* WH2 (Fm-3m): anisotropic Eliashberg theory in r2SCAN anisotropic Eliashberg Tc (r2SCAN) 12.8 K